Calculated properties

Q: What does HSE give for silver substituting for aluminum (AgAl) in CuAu-I Ga$_{0.5}$Al$_{0.5}$As (alloy with an ordered atomic arrangement)?
A: The distance from the Ag atom to its nearest neighbour, As (charge +1) is 2.56 Å, the displacement of the Ag atom from the lattice site (charge +1) is 0.03 Å, the distance from the Ag atom to its nearest neighbour, As (charge -2) is 2.52 Å and the displacement of the Ag atom from the lattice site (charge -2) is 0.02 Å.

Q: What does DD-RSH-CAM give for silver in an interstitial position (Ag$_{\mathrm{i}}$) in zinc-blende indium arsenide (F-43m)?
A: The distance from the Ag atom to its nearest neighbour, As (charge +1) is 2.70 Å.